Pd-Ag compound Pd4Ag (R-3m); PET-OMat-S (machine-learned potential) (remark: without LO-TO splitting); highest-frequency Γ mode without LO–TO splitting: 200 cm-1
Hf3ZrC2N2 (P4/mmm); r2SCAN; D(E) averaged from about 0.2 eV below to about 0.2 eV above EF: 0.208 states/eV per atom
Ba2ZnAsSb (P2_1/m); MACE-MPA-0 (machine-learned potential); formation enthalpy: -0.9 eV atom⁻¹
Ba-Rh-Ga compound BaRhGa (P4/nmm); PBEsol; compression modulus: 28 GPa
CdGa4P4Se (R3m), same cell size and shape as CdGa4As4Se; r2SCAN; lowest optical phonon frequency at Γ (imaginary shown as negative): 41.60 cm-1
yttrium lutetium gallium nitride (Y2LuGaN) (P4/mmm); PET-MAD-S 1.6 (machine-learned potential); Hill-averaged shear modulus GH: 61.88 GPa; Young's modulus E in the Hill approximation: 148.7 GPa; elastic modulus C11: 159.8 GPa; elastic modulus C12: 38.36 GPa; elastic modulus C13: 44.40 GPa; elastic modulus C33: 175.0 GPa
Cu2HgSnSe3Te (Cm); LDA; formation enthalpy: -0.1 eV atom⁻¹
SrNiF6 (R-3m); SCAN; formation enthalpy: -2.8 eV atom⁻¹
TaTiMo2 (C2/m); HSE06 (remark: without LO-TO splitting); highest-frequency Γ mode without LO–TO splitting: 260 cm-1
LiAlO2 (I-42d); PBEsol; lowest optical phonon frequency at Γ (imaginary shown as negative): 290.9 cm-1; average electronic part of the relative permittivity: 2.871; mean long-wavelength refractive index: 1.694; Δn (ne − no): 0.021 [experimental value: LiAlO2 (orthorhombic, Pna21): refractive index = 1.615 (at 589 nm, greatest principal value)]
NiAs-type baria (P6_3/mmc), ε_[1-100] = -1.2%, uniaxial; B3LYP; calculated minimum vertical band gap: 4.259 eV; E_strained − E_unstrained: 0.749 meV/atom; stress along the uniaxial loading direction (positive for tension): -0.940 GPa [experimental value: unstrained BaO (NaCl type, Fm-3m): smallest direct gap = 3.98 eV (single crystal, 2 K, direct gap at X point)]
rock salt sodium bromide; rSCAN; reciprocal of the direction-averaged inverse hole effective mass: 1.014 m_e
In5As2PSO2 (Pmm2); LDA; calculated band gap: 0.0 eV
strontium lanthanum tin oxide (SrLa2SnO6) (R-3); HSE06+BSE; index of refraction at 589 nm (excitons included): 2.094
KBrCl2 (R-3m); HSE06; calculated minimum vertical band gap: 4.006 eV
Hf-Pd-Cu-Sn compound HfPdCuSn (F-43m); r2SCAN; V/N: 17 Å³ per atom